BSeBr in Pnma was studied in HSE06, where its calculated least direct gap equals 2.99 eV.